Simulation summary

| Crystal | Case | Theory | Sn–S separation [Å] |
|---|---|---|---|
| gaseous Sn(SH)⁻ | triplet, anion of: (sulfanyl)tin | ωB97X-D3(BJ) | 2.549 |